crystal & symmetry & system & functional & remark & work function [eV] & experiment \\
\hline
W3Mo2 & C2/m, #12 & (100) slab, 6.5 Å film & PBE & - & 4.37 & - \\
SnCu & - & slab model of the (10-10) surface, about 7 Å thick & optB88-vdW & - & 4.43 & - \\
Ge2SSe3 & - & v_Se^0 (site 1 of 3) in a sheet, 36-atom cell & PBEsol & doubtful & 5.24 & - \\
C40 NbSi2 & P6222 & (0001) surface, 4.4 Å film & PBEsol & - & 4.38 & NbSi2 (P6222): work function = 4.34 eV \\
TiSSe & P3m1 & sheet, 4 layers & PBE & doubtful & 5.53 & - \\
Ge4Si3C & P3m1, #156 & (11-20) slab, 5.6 Å film & PBEsol & - & 4.70 & - \\
Fe3CoPdNi & Amm2 & (010) surface, 7.3 Å film & AM05 & - & 4.27 & - \\
SrFe2As2 & I4/mmm & (101) surface, 7.5 Å film & PBE & doubtful & 3.45 & - \\